An In atom (neighbours O at 2.08, 2.10, 2.14, 2.17 and 2.20 Å; nearest metal Ga at 3.04 Å; 5.9 Å from the defect) at an O vacancy holding one H (charge 0; as H on metal; the missing O was bonded to 1 In, 1 Ga and 1 Zn; nearest metals Ga at 1.8 Å, In at 2.0 Å, Zn at 2.5 Å, Zn at 2.8 Å and Ga at 3.6 Å) in InGaZnO4 (amorphous) was studied in LAK on r2SCAN geometries (remark: not checked against measurements; a learned potential made the glass; it may ionize in a larger cell; the isotropic part lacks core polarization; this form is never the stable one in HSE06), where its isotropic ¹¹⁵In HFCC equals 87.0 MHz, its smallest-magnitude principal value of the ¹¹⁵In hyperfine tensor equals 86.0 MHz, its middle eigenvalue of the In-115 hyperfine matrix (ordered by magnitude) equals 86.0 MHz and its largest-magnitude principal value of the ¹¹⁵In hyperfine tensor equals 90.0 MHz.